rhombohedral Pt₇CaBa₂B₂(101̄4) surface (#166), outermost layer Ba, subsurface B by DFT (r2SCAN) => work function 2.91 eV